First-principles data

We ran PBEsol on rescaled r2SCAN geometries on I diffusing interstitially in Pd (space group Fm-3m, #225) (remark: not checked against measurements; run without spin, though r2SCAN would give the crystal moments; the small cell strains the interstitial, raising its energy; the small cell strains the saddle, raising its energy) and found that its 3D migration energy barrier Em without zero-point correction is 0.59 eV and its ZPE-corrected 3D migration barrier (ZPE from r2SCAN) is 0.57 eV.
When an O atom (bonded to 1 In and 3 Ga; 2.81 Å from the defect) at an O vacancy holding one H (charge -1; as H on metal; the missing O was bonded to 2 In and 2 Ga; nearest metals Ga at 1.6 Å, Ga at 1.7 Å, In at 2.5 Å, In at 2.9 Å and In at 3.5 Å) in amorphous In-Ga-Zn-O (In:Ga:Zn = 3:2:1) is calculated with LAK on r2SCAN geometries (remark: such values missed their lab check; a learned potential made the glass; metals trap two of the electrons, and in HSE06 such forms are almost never as stable as charge +1; includes a lasting rearrangement of the glass), the oxygen-17 quadrupolar coupling C_Q is 2.21 MHz.
We ran DFT-PBEsol on the band of the antisymmetric deformation of CH3 bonded to N (mixed with the antisymmetric deformation of CH3 bonded to C; scissor of CH2 bonded to C and N; 5 modes per cell) at the reacting site before the step O-H* + (O)2Hf(NEtMe)2* → (O)3Hf(NEtMe)* + HNEtMe (earlier: Hf(NEtMe)4 binds at O-H and loses NEtMe as HNEtMe, then the grafted group loses NEtMe as HNEtMe to another O-H) on amorphous SiO2 with a surface OH density of 4.1 nm⁻² (slab model with a cell area of 1.5 nm²) (remark: not checked against measurements; one small patch, and a learned potential made the glass) and found that its IR intensity per cell with the field normal to the surface is 11 km/mol.
We ran HSE06 ΔSCF on r2SCAN geometries on a Ga atom (with a share of the trapped electrons; neighbours O at 1.89, 1.95 and 1.96 Å; nearest metal Ga at 2.49 Å; 2.61 Å from the defect) at interstitial H (charge -1; as a hydroxyl; nearest metals Zn at 2.3 Å, Ga at 2.6 Å, In at 2.7 Å, In at 2.7 Å and In at 2.8 Å) in amorphous In-Ga-Zn-O (In:Ga:Zn = 1:2:1) (remark: not checked against measurements; a learned potential made the glass; metals trap two of the electrons, and in HSE06 such forms are almost never as stable as charge +1; includes a lasting rearrangement of the glass; without the cell's charged background, about 0.2 eV higher per unit of positive charge) and found that its Ga 2p BE shift vs. mean Ga BE of the defect-free film is 0.00 eV.
When the second intermediate in the aqueous cleavage of the Ge-Ge bond of Ge(OH)2-Ge on an edge of a ten-atom cage cut from germanium and capped with H, as on a (100) face (a cluster model of germanium) by F⁻ (3 further explicit waters, etchant at 1 mol/L, associative path; at this point: with the bond broken and a new group on the center) is calculated with B3LYP-D4/C-PCM, the distance between the central Ge and the leaving Ge is 4.307 Å, the interatomic distance between Ge and F in the new bond is 1.802 Å and the ∠(new ligand–central atom–leaving group) is 142 deg.
When one He atom in SnO2 with an amorphous structure is calculated with transition-state theory on PBE0-D3(BJ) on r2SCAN+rVV10 geometries (remark: not checked against measurements; a learned potential made the glass; uncertain by an order of magnitude or more; a real film may be far more permeable), the median log10 gas permeability over 5 cells (mol·m⁻¹·s⁻¹·Pa⁻¹, dilute limit, 25 °C) is -43.1, the median log10 gas permeability over 5 cells (mol·m⁻¹·s⁻¹·Pa⁻¹, dilute limit, 200 °C) is -32.0 and the median log10 gas permeability over 5 cells (mol·m⁻¹·s⁻¹·Pa⁻¹, dilute limit, 400 °C) is -26.4.
We ran HSE06 on r2SCAN geometries on an In atom (bonded to 6 O at 2.06 to 2.48 Å) in a-InGaO (In:Ga = 3:1) (pristine, quenched model 5) (remark: such values missed their lab check, which had only other elements; a learned potential made the glass) and found that its ¹¹⁵In quadrupole coupling C_Q (eQV_zz/h) is 324 MHz.
When Al-site Zr next to Al-site Ca in wurtzite AlN (charge -1, spin 1/2, about Cs symmetry, nucleus: Al with 4 N at 1.89 to 1.90 Å, 5.29 Å from the atom with the most spin) is calculated with r2SCAN on HSE06 geometries (remark: the isotropic part lacks core polarization), the isotropic ²⁷Al HFCC is 9.21 MHz and the ²⁷Al dipolar hyperfine coupling b (A∥ = a_iso + 2b) is 0.47 MHz.
We ran r2SCAN+rVV10 on a shorted capacitor of polar (Pca21) HfO2 (001) between Mo(110) electrodes (8 cation planes thick, bcc Mo strained to fit the film, abrupt single-domain model, polarization counted from cubic fluorite, with 1/2 O removed for each outermost cation at its top interface, polarized away from the top interface) (remark: the same calculation in HSE06 missed its lab check) and found that its electron Schottky barrier height with polarization pointing away from the interface is 1.71 eV, its n-type Schottky barrier with polarisation pointing towards the interface is 2.50 eV, its p-type Schottky barrier with polarisation pointing away from the interface is 3.29 eV and its hole Schottky barrier height with polarization pointing toward the interface is 2.50 eV.
When a single Ag impurity atom in a bond-switched amorphous SiO2 network at ordinary density (midgap Fermi level) is calculated with DD-PBE0 on r2SCAN geometries (remark: not checked against measurements; the glass is a bond-switching model), the most stable charge state is 1 e.
We ran rev-vdW-DF2 on Ru(cymene)(chd) adsorbed on Ru(10-15) precovered with 11.8 H per nm² (1.69 nm² cell, chd: 1,3-cyclohexadiene, cymene: p-cymene) (remark: an adsorbate's ring lies on the surface, and has nearly left its metal; an adsorbed state may be short-lived; it may split as it lands) and found that its Bader charge on the adsorbate (net) is -0.57 e, its Δφ on adsorption is -1.45 eV and its top harmonic vibrational frequency of the adsorbed species is 3047 1/cm.
When a freestanding (11-20) thin film (t = 1.48 nm) of Pd2Al3 intermetallic (space group P-3m1, #164) (number of atomic layers N = 7) is calculated with RPBE on rescaled r2SCAN geometries, the DOS at EF is 0.372 states/(eV atom).